DFT results

compound & case & functional & remark & shortest B-Cu distance from the solute [angstrom] & atoms-in-molecules (AIM) charge of the B solute atom [e] & Voronoi polyhedral volume of the B solute atom [Å^3] \\
\hline
B solute at the Cu(111)∥BLG coincidence-lattice interface & most stable site, one solute atom per 0.66 nm², matched at 12:13 surface cells, rotated by 16.1°, graphene strained by -1.5% and -1.5% & r2SCAN+rVV10 & an idealized interface, with no sites tried inside the graphene & 1.91 & -0.27 & 8.8 \\